DFT results

When gaseous InCl2(hmds) (name: (bis(trimethylsilyl)amido)dichloroindium) is calculated with ωB97M-V//ωB97X-D3(BJ), the N 2p weight in the hole orbital created by vertical ionization is 66 %, the C 2p weight in the hole orbital created by vertical ionization is 22 % and the RMS radius of the vertically ionized orbital is 2.0 Å.
When gaseous NiF(iPr-amd) (name: (N,N'-diisopropylacetamidinato)fluoronickel) is calculated with ωB97M-V//ωB97X-D3(BJ), the N 2p weight in the hole orbital created by vertical ionization is 66 %, the Ni 3d weight in the hole orbital created by vertical ionization is 20 %, the C 2p weight in the hole orbital created by vertical ionization is 6 % and the RMS radius of the vertically ionized orbital is 1.8 Å.